Calculated properties

Pb2CGe [P-4m2] was studied in DFT-PBE, where its enthalpy of formation equals 0.99 eV/atom.

Measurements on HfN (fcc, Fm-3m) find a density of 13.84 g/cm³ (theoretical density). Within DFT-PBEsol, HfN [P63/mmc] is found to have an a of 3.130 Å, a c-axis lattice parameter of 5.403 Å, a density ρ of 13.95 g/cm³, a mean nearest-neighbour (NN) spacing of 2.256 Å, a shortest Hf–X distance (X in the first shell) of 2.256 Å and a longest Hf–neighbour distance in the first coordination sphere of 2.256 Å.